{"compound": "Si-I", "system": "substitutional Nb impurity", "method": "r²SCAN", "distance from the Nb atom to its nearest neighbour, Si (charge +1) [Å]": 2.46, "displacement of the Nb atom from the lattice site (charge +1) [Å]": 0.89, "distance from the Nb atom to its nearest neighbour, Si (charge 0) [Å]": 2.47, "displacement of the Nb atom from the lattice site (charge 0) [Å]": 0.71, "distance from the Nb atom to its nearest neighbour, Si (charge -1) [Å]": 2.47, "displacement of the Nb atom from the lattice site (charge -1) [Å]": 0.13}